Calculated properties

According to DFT-PBEsol, B-site Be (3-fold site) in B3N2As in Cm (site fraction 1/18) (remark: doubtful: it includes the strain energy of another functional's geometry) has a substitution energy of 0.6 eV.
At the MACE-MPA-0 (machine-learned potential) level, Ge-site Sb (4-fold site) in gamma-Ge3N4 in Fd-3m (site fraction 1/12) shows a substitution energy of 2.8 eV.
At the DFT-PBE level, Mg-site Li (next to 1 Se and 3 Te) in Mg3SeTe2 in Imm2 (site fraction 1/15) (remark: doubtful: it includes the strain energy of another functional's geometry) shows a substitution energy of 1.0 eV.
According to DFT (LDA), Sn-site Sb in ordered Sn0.375Si0.125Ge0.5 in P-43m (site fraction 1/12) (remark: doubtful: it includes the strain energy of another functional's geometry) has a substitution energy of 0.7 eV.
According to DFT-PBE, Si-site In in β-Si3N4 (site fraction 1/12) (remark: doubtful: it includes the strain energy of another functional's geometry) has a substitution energy of 5.8 eV.
According to DFT-r2SCAN, Zr-site Hf in TiZrCN in R3m (site fraction 1/7) (remark: doubtful) has a substitution energy of -0.2 eV.
At the DFT-PBEsol level, Li-site Ga in LiSb in P4/mmm (site fraction 1/16) shows a substitution energy of 1.4 eV.
At the r2SCAN+rVV10 level, substitutional Sn in A7 Sb (site fraction 1/32) (remark: doubtful: it includes the strain energy of another functional's geometry) shows a substitution energy of -0.1 eV.
According to DFT-PBE, Tl-site Cd in NaTlO2 in R-3m (site fraction 1/7) (remark: doubtful: it includes the strain energy of another functional's geometry) has a substitution energy of 0.4 eV.
According to DFT-PBEsol, Pb-site Tl in ordered PbSe0.5Te0.5 in R-3m (site fraction 1/14) (remark: doubtful) has a substitution energy of 0.7 eV.
According to SCAN, Sb-site Ge (next to 4 Al) in GaAl3PSb2As in Pm (site fraction 1/8) (remark: doubtful: it includes the strain energy of another functional's geometry) has a substitution energy of 0.8 eV.
At the rev-vdW-DF2 level, S-site I (next to 3 Ta) in TaWS4 in P-6m2 (site fraction 1/16) shows a substitution energy of 0.6 eV.
At the r2SCAN+rVV10 level, Zn-site Li in Mg3Zn2CdO6 in P31m (site fraction 1/6) shows a substitution energy of 1.2 eV.
At the AM05 level, Y-site Ti in YAlO3 in Imma (site fraction 1/8) (remark: doubtful: it includes the strain energy of another functional's geometry) shows a substitution energy of 3.6 eV.
According to MACE-MPA-0 (machine-learned potential), Ir-site Ni in IrCuAl4 in I422 (site fraction 1/4) has a substitution energy of 0.8 eV.
At the PET-MAD-S 1.6 (machine-learned potential) level, Si-site Ga (site 2 of 2) in VSiC2 in P3m1 (site fraction 1/8) shows a substitution energy of 1.4 eV.
According to PBE+D3(BJ), In-site Hg (site 2 of 2) in ε-InSe in P-6m2 (site fraction 1/16) has a substitution energy of 1.1 eV.
At the DFT-PBE level, Ti-site vanadium (6-fold site) in BaSrTi2O6 in P4mm (site fraction 1/6) shows a substitution energy of 2.4 eV.
According to DFT-PBEsol, Te substituting for As in MgCuAs in P4/nmm (1 in 8) has a substitution energy of 0.8 eV.
At the DFT (LDA) level, Cu-site Ag (site 3 of 3) in eta2-AlCu in C2/m (site fraction 1/15) shows a substitution energy of 0.6 eV.
According to rev-vdW-DF2, Zr-site Hf in Zr4Co7Ge6 in Im-3m (site fraction 1/8) (remark: doubtful: it includes the strain energy of another functional's geometry) has a substitution energy of 0.1 eV.
At the PET-OMAD-S (machine-learned potential) level, Hg substituting for Ga (next to 2 As and 2 Sb) in GaAlAsSb in Cm (1 in 8) shows a substitution energy of 0.9 eV.
At the MACE-MPA-0 (machine-learned potential) level, Na substituting for K in KLaHf2O6 in I-42m (1 in 4) shows a substitution energy of 0.1 eV.
At the PET-MAD-S 1.6 (machine-learned potential) level, Nb-site Hf in ordered Ta0.25Nb0.75N in P-6m2 (site fraction 1/9) shows a substitution energy of -0.8 eV.
According to DFT-PBEsol, C-site O (next to 3 Ge and 1 Si) in GeSi3C in P1 (site fraction 1/6) has a substitution energy of -2.9 eV.
At the PET-OMat-S (machine-learned potential) level, S-site As (site 3 of 3) in NbSn2S6 in P-3m1 (site fraction 1/24) (remark: doubtful: it includes the strain energy of another functional's geometry) shows a substitution energy of 1.3 eV.
At the DFT-PBEsol level, N-site C in body-centered tetragonal Li3BN2 (site fraction 1/8) shows a substitution energy of 4.2 eV.
At the vdW-DF level, Sb substituting for Mo (site 4 of 4) in Mo2S2SeTe in P3m1 (1 in 12) (remark: doubtful: it includes the strain energy of another functional's geometry) shows a substitution energy of 3.7 eV.
According to DFT-PBEsol, Ba-site Lu in KBa2AsBr2 in Amm2 (site fraction 1/8) (remark: doubtful: it includes the strain energy of another functional's geometry) has a substitution energy of 1.3 eV.
At the PET-OMat-S (machine-learned potential) level, S-site Cl in a sheet of WSSe (site fraction 1/12) shows a substitution energy of 0.7 eV.
At the MACE-MPA-0+D3(BJ) (machine-learned potential) level, B-site Si in GaAlBAs3 in C222_1 (site fraction 1/4) shows a substitution energy of -0.7 eV.
According to DFT-r2SCAN, Al-site Hg (site 1 of 2) in NbNiAl2 in I-4m2 (site fraction 1/18) (remark: doubtful: it includes the strain energy of another functional's geometry) has a substitution energy of 1.8 eV.